Simulation summary

Q: What does binary-encounter-Bethe (BEB) theory on G0W0 levels//ωB97X-D3(BJ) give for gaseous GeMe3(OMe) (name: methoxytrimethylgermane) (remark: not checked against measurements)?
A: The total electron-impact ionization cross section at 10 eV is 0.0218 Å², the total electron-impact ionization cross section at 12 eV is 0.542 Å², the total electron-impact ionization cross section at 15 eV is 2.08 Å², the total electron-impact ionization cross section at 20 eV is 6.27 Å², the total electron-impact ionization cross section at 30 eV is 12.2 Å² and the total electron-impact ionization cross section at 50 eV is 17.0 Å².

Q: What does binary-encounter-Bethe (BEB) theory on G0W0 levels//ωB97X-D3(BJ) give for gaseous Ir(CO)(PF3) (name: carbonyl(trifluorophosphine)iridium) (remark: not checked against measurements)?
A: The total electron-impact ionization cross section at 10 eV is 0.512 Å², the total electron-impact ionization cross section at 12 eV is 1.64 Å², the total electron-impact ionization cross section at 15 eV is 3.22 Å², the total electron-impact ionization cross section at 20 eV is 5.90 Å², the total electron-impact ionization cross section at 30 eV is 10.5 Å² and the total electron-impact ionization cross section at 50 eV is 14.6 Å².

Q: What does binary-encounter-Bethe (BEB) theory on G0W0 levels//ωB97X-D3(BJ) give for gaseous SiCl3(dmae) (name: trichloro(2-dimethylaminoethoxy)silane) (remark: not checked against measurements)?
A: The total electron-impact ionization cross section at 10 eV is 0.134 Å², the total electron-impact ionization cross section at 12 eV is 0.563 Å², the total electron-impact ionization cross section at 15 eV is 3.29 Å², the total electron-impact ionization cross section at 20 eV is 9.58 Å², the total electron-impact ionization cross section at 30 eV is 18.8 Å² and the total electron-impact ionization cross section at 50 eV is 26.4 Å².

Task: estimate the binary-encounter-Bethe (BEB) theory on G0W0 levels//ωB97X-D3(BJ) result for gaseous WCl2Br3 (name: tribromodichlorotungsten) (remark: not checked against measurements).
Answer: total electron-impact ionization cross section at 10 eV 0.123 Å², total electron-impact ionization cross section at 12 eV 1.26 Å², total electron-impact ionization cross section at 15 eV 4.97 Å², total electron-impact ionization cross section at 20 eV 11.4 Å², total electron-impact ionization cross section at 30 eV 19.0 Å² and total electron-impact ionization cross section at 50 eV 24.3 Å²

Task: estimate the binary-encounter-Bethe (BEB) theory on G0W0 levels//ωB97X-D3(BJ) result for gaseous IrS (name: iridium monosulfide) (remark: not checked against measurements).
Answer: total electron-impact ionization cross section at 10 eV 0.385 Å², total electron-impact ionization cross section at 12 eV 1.45 Å², total electron-impact ionization cross section at 15 eV 3.40 Å², total electron-impact ionization cross section at 20 eV 5.97 Å², total electron-impact ionization cross section at 30 eV 9.00 Å² and total electron-impact ionization cross section at 50 eV 10.9 Å²

Task: estimate the binary-encounter-Bethe (BEB) theory on G0W0 levels//ωB97X-D3(BJ) result for gaseous iPrNH2 (name: isopropylamine) (remark: not checked against measurements).
Answer: total electron-impact ionization cross section at 10 eV 0.0476 Å², total electron-impact ionization cross section at 12 eV 0.296 Å², total electron-impact ionization cross section at 15 eV 1.33 Å², total electron-impact ionization cross section at 20 eV 3.89 Å², total electron-impact ionization cross section at 30 eV 7.78 Å² and total electron-impact ionization cross section at 50 eV 11.0 Å²

Task: estimate the binary-encounter-Bethe (BEB) theory on G0W0 levels//ωB97X-D3(BJ) result for gaseous SbH(tBu)2 (name: bis(tert-butyl)hydridoantimony) (remark: not checked against measurements).
Answer: total electron-impact ionization cross section at 10 eV 0.645 Å², total electron-impact ionization cross section at 12 eV 1.80 Å², total electron-impact ionization cross section at 15 eV 5.01 Å², total electron-impact ionization cross section at 20 eV 12.0 Å², total electron-impact ionization cross section at 30 eV 21.5 Å² and total electron-impact ionization cross section at 50 eV 28.5 Å²

Q: What does binary-encounter-Bethe (BEB) theory on G0W0 levels//ωB97X-D3(BJ) give for gaseous Cu(hfac) (name: (hexafluoroacetylacetonato)copper) (remark: not checked against measurements)?
A: The total electron-impact ionization cross section at 10 eV is 0.0468 Å², the total electron-impact ionization cross section at 12 eV is 0.446 Å², the total electron-impact ionization cross section at 15 eV is 1.36 Å², the total electron-impact ionization cross section at 20 eV is 4.35 Å², the total electron-impact ionization cross section at 30 eV is 10.7 Å² and the total electron-impact ionization cross section at 50 eV is 17.7 Å².